First-principles data

* Ba₂Pd₃AgIn₄ (space group C222, No. 21), Va_Ba⁰, 30-atom cell: r2SCAN+SOC density of electronic states g(E) within roughly 0.4 eV on either side of the Fermi level 0.529 states/eV per atom